rutile TiO2 with 1 Hf for Ti in 8 formula units, (101) film clamped to the lattice of MoO2, space group P1
functional: LDA
remark: not checked against measurements; for one orientation of the dopants
energy cost of straining the stress-free cell: 70.7 meV per formula unit
average in-plane normal stress (positive in tension): 9.5 GPa
in-plane strain ε∥ applied via the basal lattice parameter (> 0 for tension): 4.96 %
in-plane strain εc imposed through lattice constant c (tensile > 0): -6.68 %

MoCl5/C54-TiSi2(001), clean surface, coverage 0.64 × 10¹⁴ cm⁻², molecular state
functional: optB88-vdW
remark: the thin slab distorts; the surface is metastable, as it has a lower form; at best metastable, as a reacted form is lower in r2SCAN+rVV10
shortest bond length between an Cl atom of the adsorbate and an Ti atom of the surface: 2.35 Å

W at the Σ7 (321)[-111] symmetric tilt grain boundary in bcc Mo, substituting for Mo 0.8 Å from the boundary plane, one solute atom per 0.93 nm²
functional: r2SCAN
remark: this method missed its lab check
segregation energy ΔE_seg from a bulk Mo substitutional site (negative if bound): 0.07 eV

CH3CHCH* → CH3CCH* + H* on Al/Co-terminated CoAl(110)
functional: RPBE//rev-vdW-DF2
remark: not checked against measurements
energy change of the surface reaction, each species adsorbed on its own: -0.61 eV

gas-phase reaction Si(OCH3)3(CH2CH2CH3) + SiH3OH → Si(OCH3)2(OSiH3)(CH2CH2CH3) + CH3OH, second reactant: a molecular model of a lone silanol, in its smallest model; surface modeled: silica
functional: ωB97X-D3(BJ)
interatomic distance R(Si-O) of the newly created bond in the first product: 1.63 Å
BO_Mayer(Si–O) of the new bond in product 1: 1.15
net atomic charge on the first product's reaction-site Si from Hirshfeld population analysis: 0.52 e
length of the new hydrogen–oxygen bond in the second reaction product: 0.96 Å
Mayer bond order of the second product's new hydrogen–oxygen bond: 0.98

amorphous InGaZnO4 (cooled at 3 K/ps), Ga atom (bonded to 4 O; 2.55 Å from the defect) at interstitial H (charge -1; as H on metal; nearest metals In at 1.8 Å, Ga at 1.9 Å, Ga at 2.5 Å, Ga at 2.8 Å and In at 3.8 Å)
functional: r2SCAN
remark: such values missed their lab check; a learned potential made the glass; usually not the lowest form at this charge; includes a lasting rearrangement of the glass
quadrupole interaction constant C_Q of the ⁷¹Ga nucleus: 27.2 MHz
ηQ: 0.29

(110) face of silicon capped with hydrogen atoms, reaction SiHSiH3(g) + H* → SiH2(SiH3)* (insertion in a surface bond) at a surface Si atom, lateral cell area of 1.25 nm²
functional: r2SCAN+rVV10
remark: a structure isn't fully relaxed
ZPE(product) − ZPE(separated reactants): 0.12 eV

gaseous Nb(NMe2)3, name: tris(dimethylamido)niobium
functional: B2GP-PLYP-D3(BJ)//ωB97X-D3(BJ)
remark: not checked against measurements; a ground state's spin is unsure
adiabatic electron affinity (EA_a): 0.13 eV
vertical photodetachment energy of the anion: 0.95 eV

amorphous Ta2O5 with 4.7×10¹⁴ OH/cm², reaction O-[C3H9Si]* + MoCl5 → O-MoCl4* + [C3H9Si]Cl at a full inhibitor layer of (dimethylamino)trimethylsilane (bound by SiMe3(NMe2) + H* → SiC3H9* + C2H7N; 3.9 per nm²), slab cell with a surface area of 1.27 nm²
functional: r2SCAN+rVV10
remark: an unconfirmed saddle; one patch of a glass that a learned potential made; other bonds change too; the slab has a lower form
Si–Cl distance between the reacting atoms in the transition state: 2.40 Å
Mo–O distance between the reacting atoms in the transition state: 1.78 Å
Si–O distance between the reacting atoms in the transition state: 1.98 Å
Mo–Cl distance between the reacting atoms in the transition state: 2.51 Å

GaN, Ge substituting for N, charge +2, spin 3/2, about C3v symmetry, nucleus: Ga with 4 N at 1.92 to 1.96 Å, 5.0 Å from the atom with the most spin, mean of 6 alike
functional: PBEsol on HSE06 geometries
remark: the isotropic part lacks core polarization
⁶⁹Ga isotropic hyperfine coupling: 6.21 MHz
b(⁶⁹Ga) (axial hf term, A∥ = a + 2b): 1.55 MHz

single K atom on freestanding pristine monolayer 1T-ZrS2
functional: r2SCAN+rVV10
remark: not checked against measurements; may not be converged
activation energy for penetration of the sheet from the site where it lands: 6.33 eV

star-C4 adsorbed on Al-terminated Al3Ti(110), star-C4: three bare carbon atoms around a fourth
functional: rev-vdW-DF2
ΔΦ_ads at an area of 1.4 nm² per adsorbate: 0.03 eV
maximum harmonic vibrational wavenumber of the adsorbate: 1270 cm^-1